optB88-vdW//rev-vdW-DF2 run on the reaction N2H4* → 2 NH2* on Ru(0001) precovered with 11.8 O per nm², 1.02 nm² cell (remark: the same calculation in rev-vdW-DF2 missed its lab check on clean surfaces' barriers; the layer rearranges into a higher form than its reference, and a lower one may exist) finished: activation barrier from the adsorbed reactant = 0.96 eV, reverse activation barrier from the separately adsorbed products = 1.74 eV, energy of the transition state less that on the clean surface, both relative to the gas = 0.90 eV
optB88-vdW//rev-vdW-DF2 run on the reaction OBO* → BO* + O* on Mo(321) (remark: the same calculation in rev-vdW-DF2 missed its lab check) finished: activation barrier from the adsorbed reactant = 0.84 eV